Within DFT-LDA, the (100) surface of Pt2CuIn (I4/mmm) (8.1 Å film) is found to have a theoretical electronic band gap of 0.00 eV.